Relaxed structures from a DFT study of these cases:
- C on O's site with added H near the interface of amorphous HfO2 on amorphous InGa3Zn2O8
- C on O's site near the interface of amorphous HfO2 on amorphous InGa3Zn2O8

They can include metastable forms and reference structures, such as a clean host or a free molecule. Learned potentials proposed many of the starting structures, and made any amorphous part.

A periodic cell (CGa30HHf40In10O159Zn20, charge +4, net moment 1 μB), relaxed in r2SCAN:
261
Lattice="11 0 0 0 11 0 0 0 25.96" pbc="T T T"
O 6.376 8.585 0.026
O 8.198 1.546 0.084
Ga 0.933 4.942 0.142
O 0.877 1.395 0.324
O 4.254 0.33 0.541
Ga 1.876 9.489 0.524
Zn 4.341 2.274 0.622
O 4.568 5.944 0.791
O 10.372 5.953 0.966
O 0.422 8.435 0.975
O 3.575 8.684 1.014
In 9.841 2.463 1.094
Zn 6.769 0.951 1.314
O 1.906 5.724 1.581
O 7.257 5.854 1.616
Zn 7.126 8.103 1.728
In 9.794 9.859 1.818
O 7.709 10.234 1.908
Zn 5.683 4.761 2.015
Ga 4.024 10.307 2.117
O 2.007 10.542 2.059
Ga 1.345 1.357 2.176
O 3.171 2.292 2.196
O 6.132 2.801 2.172
Ga 0.615 6.908 2.249
O 9.043 7.797 2.239
O 10.351 0.832 2.349
O 0.675 3.226 2.344
Ga 8.928 5.766 2.412
Zn 2.551 4.117 2.572
O 9.125 3.849 2.708
In 3.646 7.006 2.656
O 5.524 0.218 2.883
O 5.545 7.908 2.949
O 1.812 7.919 3.207
Zn 4.775 2.074 3.34
O 4.235 5.021 3.412
Zn 7.678 2.812 3.563
O 10.606 5.98 3.606
Ga 10.881 4.101 3.773
Ga 7.146 10.548 3.754
O 10.612 9.594 3.86
Ga 1.592 9.687 3.925
O 3.55 9.843 3.939
O 1.311 0.818 4.164
O 8.168 1.037 4.194
O 8.037 6.195 4.254
Ga 6.544 7.487 4.383
In 9.539 7.844 4.483
O 7.692 8.918 4.532
In 10.183 0.747 4.614
O 1.955 4.191 4.584
O 6.603 3.632 4.933
O 4.072 1.693 5.154
O 10.465 2.965 5.165
Ga 3.539 5.1 5.196
O 3.271 6.856 5.184
Ga 4.362 10.831 5.192
In 2.043 2.293 5.393
O 6.163 10.755 5.425
Ga 7.281 5.142 5.626
O 5.945 6.45 5.757
O 1.598 9.378 5.808
Zn 5.36 2.858 6.19
Ga 2.602 7.977 6.369
O 9.825 7.711 6.528
O 10.242 0.061 6.61
O 4.063 4.198 6.728
O 4.334 8.818 6.885
Zn 10.952 9.268 6.883
Ga 6.854 0.252 7.001
Ga 10.629 3.383 6.995
O 1.243 2.482 7.234
O 8.151 4.959 7.226
C 4.27 10.079 7.324
O 6.492 1.983 7.45
Zn 5.583 7.308 7.394
O 10.787 5.136 7.46
H 3.279 10.448 7.627
Ga 9.301 6.388 7.701
O 9.445 2.352 7.932
O 1.914 7.697 8.035
O 5.301 10.54 7.998
O 8.038 10.512 8.168
Ga 9.725 0.516 8.329
O 7.412 7.36 8.291
Zn 0.975 6.048 8.641
In 7.803 3.362 8.682
Ga 4.199 4.389 8.668
O 4.559 6.317 8.675
Zn 1.965 1.835 8.803
O 0.089 9.626 8.843
O 3.824 2.556 9.018
Ga 7.635 8.976 9.109
Zn 5.42 1.439 9.161
Ga 1.969 9.276 9.296
O 6.021 4.302 9.439
O 10.138 6.781 9.452
O 2.443 5.209 9.664
O 3.712 8.739 9.725
O 2.104 0.084 9.792
O 7.113 1.842 10.063
In 6.322 6.303 10.085
Ga 3.311 6.919 10.059
O 9.731 0.788 10.2
Ga 10.579 8.527 10.272
O 6.351 8.675 10.466
O 8.862 9.123 10.481
O 1.353 2.424 10.579
O 8.701 4.11 10.592
O 1.469 7.857 10.608
O 4.943 0.42 10.768
Ga 4.799 9.624 10.914
Zn 0.539 0.422 11.023
Ga 8.08 0.65 11.097
Ga 9.562 5.822 11.054
In 3.35 1.618 11.184
Ga 1.807 4.125 11.196
O 7.933 6.653 11.31
O 0.085 4.771 11.45
O 4.604 6.435 11.355
Zn 6.982 3.332 11.453
O 3.564 3.678 11.639
Ga 7.777 8.508 11.896
O 0.129 9.531 11.941
In 9.948 2.929 11.966
O 7.429 10.45 12.343
O 8.068 1.926 12.524
Ga 4.471 5.002 12.481
Ga 1.109 7.946 12.517
O 10.456 6.934 12.611
O 4.368 9.15 12.606
O 10.871 1.235 12.745
O 6.104 4.207 12.827
O 2.657 0.723 12.901
O 2.16 6.373 12.915
O 1.4 3.593 13.214
Zn 10.313 10.412 13.443
O 7.549 8.06 13.629
O 9.726 4.105 13.697
Hf 0.366 5.341 13.684
Zn 3.176 10.074 13.745
Zn 5.8 8.793 13.774
Hf 7.315 0.782 14.134
Hf 1.455 1.818 14.071
O 1.834 8.561 14.21
O 4.315 5.274 14.336
O 5.636 2.018 14.713
Zn 8.438 6.794 14.741
O 8.889 10.668 14.73
Hf 3.12 6.91 14.775
Hf 5.833 4.049 14.923
O 0.544 10.934 15.043
O 4.824 7.941 15.195
O 6.009 10.483 15.173
O 8.359 2.128 15.332
O 7.498 5.05 15.3
O 1.674 5.531 15.341
O 10.15 5.904 15.396
O 2.882 2.311 15.483
O 0.134 2.406 15.576
O 3.196 10.512 15.621
Hf 9.29 3.962 15.751
Hf 9.895 0.871 16.058
Hf 4.495 0.966 16.118
Hf 1.377 9.502 16.274
O 7.758 7.586 16.444
Hf 6.106 8.861 16.614
O 2.508 7.647 16.661
O 10.855 8.057 16.703
O 5.535 4.129 16.933
Hf 0.691 6.21 17.015
Hf 1.808 3.066 17.105
O 10.979 4.175 17.088
O 10.311 10.4 17.424
O 5.945 1.307 17.527
O 8.48 4.415 17.605
O 5.394 7.295 17.73
O 9.502 1.891 17.822
Hf 6.912 5.783 17.756
Hf 9.131 8.504 17.794
O 7.561 9.828 17.804
O 3.52 1.988 17.866
O 4.918 9.869 17.947
O 2.196 4.873 18.012
O 2.162 10.057 17.98
O 1.053 1.772 18.435
Hf 3.59 8.183 18.468
Hf 5.321 2.987 18.694
O 8.252 6.925 18.825
Hf 10.031 3.728 18.891
O 10.764 5.852 18.901
O 1.626 7.618 19.075
Hf 6.438 0.086 19.163
Hf 10.143 0.487 19.172
Hf 2.725 0.567 19.299
O 6.101 4.904 19.369
O 10.125 8.582 19.568
O 6.934 2.217 19.738
O 3.773 6.521 19.667
Hf 1.773 5.703 19.925
O 4.675 1.022 19.961
O 8.406 10.917 20.041
O 3.298 9.512 20.138
O 0.811 10.923 20.203
O 0.735 3.942 20.274
O 8.867 4.601 20.269
O 9.893 2.139 20.395
O 4.245 3.526 20.366
Hf 9.503 6.565 20.475
Hf 0.985 8.893 20.561
O 6.195 9.835 20.834
O 2.416 1.693 21.081
Hf 4.761 5.413 21.093
Hf 7.617 3.336 21.265
O 0.413 6.896 21.317
O 8.13 7.783 21.35
Hf 0.589 2.322 21.472
Hf 8.157 9.737 21.688
O 2.656 5.688 21.768
Hf 4.464 9.136 21.846
Hf 4.264 2.099 21.925
O 5.332 7.255 21.942
O 10.341 9.566 21.942
O 6.659 4.994 21.958
O 2.308 8.565 22.197
O 4.345 0.062 22.499
O 6.261 2.244 22.518
O 9.132 5.787 22.515
O 4.271 4.074 22.833
O 8.742 2.848 22.905
Hf 7.226 6.769 22.892
O 0.536 3.546 23.063
Hf 1.657 6.892 23.077
O 0.477 1.012 23.219
O 7.037 8.891 23.309
O 8.696 10.836 23.42
Hf 10.69 10.251 23.738
Hf 9.767 4.406 23.785
O 3.235 1.812 23.968
O 4.361 9.011 24.027
O 0.325 8.321 24.064
Hf 7.161 2.363 24.384
O 0.303 5.898 24.521
O 5.805 6.143 24.456
O 3.129 6.537 24.458
Hf 3.938 10.939 24.494
Hf 1.355 2.276 24.613
Hf 4.178 4.697 24.654
O 8.42 6.97 24.727
O 6.185 0.457 24.784
O 8.097 4.117 24.95
Hf 7.489 9.943 24.908
O 1.978 10.323 24.881
O 5.47 3.233 25.345
O 2.429 3.929 25.448
O 10.737 3.562 25.52
Hf 10.171 7.475 25.451
Hf 4.668 7.609 25.46
O 9.485 9.567 25.559
Zn 7.265 5.648 25.707

A periodic cell (CGa30HHf40In10O159Zn20, charge -1), relaxed in r2SCAN:
261
Lattice="11 0 0 0 11 0 0 0 25.96" pbc="T T T"
O 6.292 8.403 0.04
Ga 0.849 4.839 0.222
O 0.56 1.306 0.365
Ga 1.82 9.329 0.586
O 4.323 10.988 0.623
O 4.41 5.82 0.66
Zn 4.741 1.914 0.755
O 0.563 8.002 0.802
O 3.487 8.494 0.893
O 10.3 5.813 1.002
In 9.693 2.42 1.087
O 7.749 9.949 1.324
O 1.845 5.457 1.733
Zn 7.268 0.864 1.768
O 7.111 5.767 1.816
Zn 7.107 7.922 1.777
In 9.789 9.831 1.826
O 1.003 10.365 1.943
O 3.093 2.039 1.987
Ga 1.369 1.276 2.118
Ga 4.51 9.735 2.063
O 5.989 2.37 2.224
Ga 0.578 6.779 2.307
O 9.056 7.715 2.305
O 0.536 3.011 2.371
O 8.808 3.738 2.491
Ga 8.929 5.63 2.51
In 3.544 6.671 2.476
O 9.305 0.901 2.57
Zn 2.648 3.805 2.573
Zn 6.035 4.272 2.693
O 5.243 8.013 2.86
O 1.834 7.938 3.025
O 5.877 10.864 2.952
Zn 4.388 1.223 3.258
O 4.213 4.763 3.416
O 3.363 10.366 3.35
O 10.709 5.748 3.614
Ga 1.636 9.713 3.722
Ga 0.221 3.991 3.922
O 10.289 9.613 3.916
Zn 8.22 2.796 4.046
O 1.195 0.797 4.093
O 8.266 6.099 4.298
In 9.206 7.931 4.524
Ga 6.849 10.646 4.458
In 10.15 0.644 4.602
O 1.932 3.683 4.672
O 6.674 3.771 4.736
Ga 5.648 7.935 4.661
O 7.26 8.889 4.674
O 2.918 6.525 4.841
O 8.063 0.992 5.03
O 4.188 1.948 5.048
O 10.06 3.009 5.019
Ga 3.319 4.83 5.177
H 4.692 1.202 5.47
O 1.51 9.205 5.514
Ga 7.267 5.306 5.556
O 5.873 6.48 5.738
O 4.338 8.641 5.783
O 5.899 0.17 5.931
In 2.109 1.464 5.932
Ga 2.618 7.86 5.998
Zn 5.354 3.211 6.058
O 9.738 7.871 6.531
O 10.593 0.187 6.599
O 4.071 4.448 6.823
Zn 0.082 9.271 6.814
Ga 7.403 1.025 6.871
Ga 10.304 3.373 6.853
Ga 4.616 10.149 6.863
O 8.01 4.982 7.199
O 0.907 2.599 7.304
O 10.569 5.133 7.26
C 3.222 0.323 7.374
Zn 5.665 7.4 7.428
O 6.222 2.298 7.522
O 8.992 2.255 7.624
Ga 9.163 6.494 7.651
O 1.979 7.465 7.699
O 5.822 9.278 7.926
O 8.166 10.766 8.008
Ga 9.885 0.554 8.283
Zn 0.906 5.888 8.337
Zn 4.556 1.456 8.404
O 7.546 7.334 8.361
O 0.4 9.908 8.736
In 7.553 3.526 8.758
Ga 4.133 4.754 8.787
O 4.505 6.693 8.839
Ga 7.49 9.19 8.797
Ga 2.267 10.526 8.829
Zn 1.578 2.628 9.057
O 3.563 3.008 9.151
O 10.248 6.847 9.237
Ga 2.823 7.467 9.423
O 5.913 4.645 9.559
O 2.362 5.532 9.624
O 3.383 9.228 9.676
Ga 10.756 8.706 10.034
O 1.958 0.865 10.094
O 9.88 1.004 10.102
O 8.972 9.246 10.128
O 4.864 0.635 10.215
O 7.083 2.1 10.203
In 6.319 6.63 10.171
O 6.431 8.886 10.43
O 8.804 4.197 10.484
O 1.321 7.844 10.629
O 0.907 3.296 10.703
Ga 9.517 5.898 10.708
Ga 4.84 9.876 10.669
Ga 8.233 0.957 10.998
In 3.569 1.984 11.1
Zn 0.486 0.482 11.194
O 8.102 6.864 11.258
Ga 1.791 4.831 11.405
Zn 7.216 3.467 11.637
O 3.502 4.026 11.684
Ga 7.943 8.822 11.682
O 10.946 5.454 11.752
O 5.065 6.742 11.862
O 0.098 9.649 11.884
In 10.244 3.148 12.037
O 7.691 10.695 12.218
O 4.672 9.566 12.441
Ga 4.693 5.105 12.495
Ga 1.153 8.097 12.506
O 8.388 2.086 12.557
O 2.112 6.392 12.838
O 3.053 1.099 12.911
O 0.12 1.343 12.919
O 6.155 4.124 13.003
Zn 5.699 8.096 13.203
O 1.323 3.842 13.313
O 7.594 8.31 13.398
O 10.628 7.519 13.506
Zn 10.392 10.427 13.49
Zn 3.483 10.293 13.656
O 9.714 4.223 13.814
Hf 0.222 5.592 13.874
Hf 1.753 2.103 14.039
O 2.178 8.698 14.038
Hf 7.468 0.812 14.098
O 4.254 5.297 14.34
Zn 8.947 7.585 14.546
O 5.822 2.033 14.738
Hf 3.171 6.966 14.698
O 8.932 10.68 14.771
O 4.92 7.98 14.974
Hf 5.595 4.004 15.074
O 0.441 10.633 15.116
O 8.58 2.144 15.344
O 6.127 10.621 15.305
O 1.647 5.722 15.361
O 3.238 2.642 15.471
O 3.251 10.705 15.532
O 7.224 5.037 15.6
O 10.036 5.981 15.631
O 0.659 2.052 15.755
Hf 9.055 4.139 15.779
Hf 10.025 0.856 16.109
Hf 4.661 1.001 16.125
O 7.957 7.911 16.166
Hf 1.593 9.456 16.177
Hf 6.166 8.866 16.443
O 2.729 7.692 16.612
O 0.002 8.113 16.753
O 10.95 4.068 16.986
Hf 1.893 3.006 17.145
O 5.381 3.957 17.087
Hf 0.65 6.196 17.067
O 10.064 10.396 17.535
O 5.978 1.206 17.644
O 5.477 7.181 17.564
O 8.435 4.277 17.718
Hf 6.826 5.611 17.824
Hf 9.133 8.5 17.762
O 9.57 1.835 17.895
O 3.515 1.853 17.87
O 4.924 9.717 17.93
O 2.137 10.123 17.917
O 2.164 4.848 18.006
O 7.466 9.675 17.953
Hf 3.686 8.081 18.45
O 1.089 1.848 18.595
O 8.225 6.842 18.69
Hf 5.281 2.834 18.835
Hf 10.076 3.647 18.875
O 10.741 5.758 18.885
O 1.66 7.531 19.005
Hf 6.402 10.932 19.248
Hf 10.048 0.421 19.284
Hf 2.658 0.527 19.328
O 6.094 4.753 19.464
O 10.124 8.44 19.566
O 3.842 6.45 19.682
O 6.926 2.091 19.814
Hf 1.776 5.638 19.92
O 4.618 0.944 20.002
O 3.25 9.421 20.107
O 0.766 10.798 20.179
O 8.347 10.808 20.153
O 0.716 3.929 20.337
O 8.866 4.525 20.258
O 4.169 3.45 20.441
Hf 9.447 6.502 20.445
O 9.848 2.098 20.477
Hf 0.964 8.783 20.521
O 6.134 9.754 20.979
O 2.344 1.626 21.158
Hf 4.732 5.33 21.208
Hf 7.619 3.277 21.281
O 0.395 6.793 21.258
O 8.047 7.688 21.334
Hf 0.542 2.328 21.548
O 2.642 5.601 21.743
Hf 8.107 9.625 21.842
Hf 4.355 9.05 21.873
O 10.26 9.497 21.945
Hf 4.191 2.027 22.022
O 6.636 4.904 22.008
O 5.296 7.186 22.036
O 2.251 8.45 22.17
O 6.214 2.15 22.49
O 9.137 5.725 22.48
O 4.188 10.976 22.519
O 4.216 3.992 22.911
O 8.682 2.843 22.96
Hf 7.25 6.663 22.982
Hf 1.596 6.761 23.076
O 0.426 0.943 23.242
O 0.45 3.497 23.153
O 7.266 8.681 23.548
O 8.671 10.783 23.52
Hf 10.667 10.153 23.764
Hf 9.615 4.416 23.933
O 0.264 8.18 23.956
O 4.283 8.934 23.997
O 3.149 1.718 24.056
O 3.106 6.394 24.347
Hf 7.117 2.18 24.375
O 5.813 5.963 24.487
O 0.306 5.791 24.552
Hf 3.89 10.845 24.555
O 6.068 0.314 24.656
Hf 1.239 2.192 24.677
Hf 4.117 4.533 24.805
O 8.484 6.442 24.792
O 1.897 10.258 24.967
O 8.028 3.876 25.133
Hf 7.499 9.984 25.185
O 5.449 3.053 25.325
Hf 10.167 7.35 25.427
Hf 4.64 7.467 25.359
O 10.659 3.495 25.546
O 2.314 3.837 25.491
O 9.615 9.408 25.523
O 8.177 1.246 25.913
Zn 7.103 5.378 25.91

A periodic cell (CGa30HHf40In10O159Zn20, charge -1), relaxed in r2SCAN:
261
Lattice="11 0 0 0 11 0 0 0 25.96" pbc="T T T"
O 6.304 8.407 0.026
Ga 0.848 4.837 0.228
O 0.576 1.302 0.36
O 4.313 0 0.638
Ga 1.821 9.344 0.577
O 4.415 5.831 0.652
O 0.529 8.05 0.842
Zn 4.79 1.913 0.913
O 3.478 8.504 0.899
O 10.301 5.828 0.99
In 9.713 2.411 1.079
O 7.74 9.975 1.335
O 1.838 5.468 1.723
Zn 7.295 0.865 1.752
O 7.117 5.752 1.819
Zn 7.094 7.942 1.77
In 9.802 9.821 1.819
O 1.042 10.372 1.952
Ga 1.389 1.271 2.12
O 3.127 2.004 2.057
Ga 4.484 9.764 2.077
O 6.198 2.428 2.197
O 0.571 3.018 2.344
Ga 0.599 6.793 2.306
O 9.018 7.731 2.293
Ga 8.922 5.665 2.504
In 3.547 6.653 2.496
O 9.343 0.889 2.556
Zn 2.594 3.776 2.613
O 8.976 3.768 2.551
Zn 6.011 4.288 2.694
O 5.249 8.03 2.829
O 5.814 10.934 2.959
O 1.854 7.921 3.068
O 4.204 4.749 3.332
O 3.366 10.316 3.441
Zn 4.257 1.145 3.536
O 10.673 5.827 3.607
Ga 1.598 9.701 3.749
Ga 0.081 4.016 3.855
O 10.339 9.595 3.909
Zn 8.14 2.773 3.964
O 1.197 0.799 4.106
O 8.248 6.087 4.308
Ga 6.867 10.651 4.399
In 9.229 7.907 4.511
In 10.16 0.657 4.603
Ga 5.678 7.922 4.614
O 7.281 8.894 4.626
O 1.758 3.802 4.681
O 6.658 3.734 4.766
O 3.037 6.43 4.845
O 3.93 2.385 4.924
O 8.068 0.984 4.997
O 10.005 2.997 5.013
Ga 3.366 4.663 5.128
O 1.533 9.149 5.537
Ga 7.254 5.262 5.559
O 5.898 6.483 5.697
O 4.361 8.605 5.768
O 5.939 0.135 5.893
In 2.158 1.651 5.875
Ga 2.624 7.764 5.949
Zn 5.318 2.997 6.035
O 9.735 7.86 6.526
O 10.485 0.119 6.602
Ga 4.48 10.268 6.579
Ga 7.392 1.01 6.833
Ga 10.276 3.37 6.828
O 4.124 4.44 6.832
Zn 0.094 9.253 6.81
O 7.964 5.018 7.239
C 3.177 0.387 7.321
O 0.847 2.566 7.316
O 10.527 5.12 7.291
Zn 5.629 7.353 7.362
O 6.215 2.249 7.55
O 8.956 2.243 7.609
Ga 9.143 6.503 7.644
O 1.999 7.432 7.681
O 5.622 9.352 7.948
O 8.091 10.755 8.026
Ga 9.835 0.562 8.267
Zn 0.907 5.877 8.305
O 7.481 7.414 8.301
Zn 4.539 1.436 8.401
H 4.905 9.233 8.618
Ga 4.133 4.73 8.73
O 0.426 9.873 8.729
In 7.527 3.513 8.755
O 4.519 6.715 8.823
Ga 7.503 9.203 8.844
Ga 2.264 10.529 8.772
Zn 1.559 2.613 9.046
O 3.541 2.995 9.155
O 10.234 6.865 9.24
Ga 2.826 7.46 9.407
O 5.891 4.641 9.554
O 2.363 5.53 9.61
O 3.496 9.233 9.591
Ga 10.769 8.698 10.031
O 1.955 0.83 10.075
O 9.86 0.981 10.088
O 8.973 9.243 10.141
O 4.842 0.655 10.249
O 7.072 2.103 10.219
In 6.288 6.622 10.158
O 6.397 8.925 10.412
O 8.8 4.189 10.488
O 1.376 7.884 10.623
O 0.926 3.272 10.715
Ga 9.507 5.89 10.7
Ga 4.824 9.937 10.794
Ga 8.222 0.955 11.005
In 3.518 2.004 11.101
Zn 0.475 0.465 11.172
O 8.078 6.87 11.208
Ga 1.789 4.837 11.388
Zn 7.217 3.466 11.648
O 3.489 4.035 11.7
O 10.948 5.458 11.736
Ga 7.935 8.82 11.685
O 5.063 6.747 11.865
O 0.089 9.633 11.878
In 10.247 3.144 12.043
O 7.652 10.689 12.214
Ga 4.687 5.107 12.501
Ga 1.155 8.092 12.511
O 4.657 9.537 12.518
O 8.389 2.074 12.562
O 2.106 6.391 12.839
O 3.036 1.084 12.91
O 0.115 1.327 12.899
O 6.154 4.133 13.006
Zn 5.713 8.054 13.24
O 1.303 3.829 13.319
O 7.604 8.282 13.391
O 10.621 7.512 13.496
Zn 10.398 10.425 13.489
Zn 3.453 10.297 13.702
O 9.7 4.228 13.806
Hf 0.22 5.587 13.872
Hf 1.738 2.092 14.046
O 2.166 8.696 14.05
Hf 7.455 0.813 14.107
O 4.251 5.302 14.346
Zn 8.954 7.577 14.566
O 5.809 2.037 14.743
Hf 3.162 6.968 14.713
O 8.928 10.68 14.761
O 4.916 7.972 14.994
Hf 5.597 4.01 15.08
O 0.447 10.643 15.114
O 8.566 2.144 15.345
O 6.121 10.623 15.312
O 1.639 5.721 15.362
O 3.215 2.63 15.476
O 7.224 5.043 15.6
O 10.031 5.979 15.627
O 3.24 10.704 15.568
O 0.633 2.063 15.753
Hf 9.052 4.138 15.783
Hf 10.014 0.855 16.11
Hf 4.654 1.007 16.141
O 7.95 7.92 16.171
Hf 1.57 9.453 16.203
Hf 6.159 8.873 16.464
O 2.717 7.696 16.621
O 10.989 8.107 16.755
O 10.942 4.073 16.991
O 5.374 3.957 17.088
Hf 0.645 6.19 17.076
Hf 1.88 3.003 17.152
O 10.074 10.395 17.532
O 5.471 7.188 17.578
O 5.976 1.214 17.651
O 8.427 4.279 17.717
Hf 6.819 5.616 17.834
Hf 9.126 8.502 17.774
O 9.56 1.837 17.891
O 3.508 1.859 17.881
O 4.918 9.725 17.939
O 2.125 10.113 17.938
O 2.158 4.847 18.007
O 7.464 9.683 17.961
Hf 3.677 8.086 18.466
O 1.076 1.832 18.59
O 8.221 6.844 18.694
Hf 5.277 2.839 18.847
Hf 10.064 3.65 18.883
O 10.732 5.759 18.89
O 1.653 7.53 19.012
Hf 10.057 0.428 19.282
Hf 2.661 0.525 19.342
Hf 6.404 10.944 19.264
O 6.085 4.758 19.465
O 10.121 8.441 19.571
O 3.834 6.451 19.691
O 6.923 2.095 19.825
Hf 1.772 5.639 19.929
O 4.619 0.948 20.005
O 3.251 9.428 20.117
O 0.764 10.803 20.194
O 8.357 10.813 20.154
O 0.713 3.925 20.33
O 8.856 4.527 20.261
O 9.846 2.101 20.476
O 4.169 3.455 20.455
Hf 9.446 6.501 20.456
Hf 0.959 8.785 20.534
O 6.139 9.761 20.982
O 2.346 1.632 21.155
Hf 4.725 5.335 21.226
Hf 7.614 3.279 21.299
O 0.394 6.791 21.264
O 8.044 7.686 21.333
Hf 0.54 2.326 21.55
O 2.637 5.594 21.752
Hf 8.116 9.623 21.84
Hf 4.356 9.061 21.889
Hf 4.187 2.038 22.04
O 6.634 4.911 22.01
O 5.29 7.193 22.043
O 10.276 9.478 21.952
O 2.254 8.447 22.172
O 6.211 2.159 22.506
O 9.134 5.726 22.484
O 4.2 10.987 22.526
O 4.225 4.003 22.931
O 8.677 2.848 22.971
Hf 7.246 6.67 22.988
O 0.447 3.5 23.148
Hf 1.601 6.76 23.089
O 0.424 0.945 23.237
O 7.258 8.69 23.54
O 8.684 10.769 23.509
Hf 10.677 10.152 23.769
Hf 9.612 4.418 23.937
O 3.145 1.727 24.039
O 0.285 8.185 23.981
O 4.279 8.951 24.008
Hf 7.097 2.196 24.403
O 3.108 6.4 24.354
O 5.814 5.97 24.487
O 0.304 5.793 24.553
Hf 3.9 10.867 24.569
O 6.072 0.318 24.667
Hf 1.242 2.194 24.674
Hf 4.123 4.527 24.837
O 8.483 6.46 24.791
O 1.899 10.273 24.96
O 8.024 3.889 25.144
Hf 7.507 9.99 25.179
O 5.427 3.032 25.374
Hf 10.168 7.349 25.436
Hf 4.638 7.477 25.366
O 10.661 3.496 25.541
O 2.312 3.836 25.494
O 9.611 9.412 25.526
O 8.215 1.243 25.877
Zn 7.098 5.394 25.911
